Computed values

| crystal | case | functional | remark | result |
|---|---|---|---|---|
| beta-silicon nitride | B_{Si}-V_{N} pair, charge +1, spin 1/2, on the N site with 3 Si at a mean 1.73 Å, about Cs symmetry, nucleus: N with 3 Si at 1.70 to 1.76 Å, 1.7 Å from the atom with the most spin, mean of 2 alike | r2SCAN on HSE06 geometries | this charge is never the stable one | quadrupole coupling eQVzz/h of ¹⁴N -2.22 MHz; net spin on the atom (in its Voronoi cell) 0.026 electrons |
| wurtzite gallium nitride | point defect N_{i}, charge +1, spin 1, about Cs symmetry, nucleus: N with 4 Ga at 1.90 to 1.96 Å, 2.85 Å from the atom with the most spin, mean of 2 alike | DD-PBE0 on HSE06 geometries | the sign means little, as η is near 1 | quadrupole coupling eQVzz/h of ¹⁴N -0.53 MHz |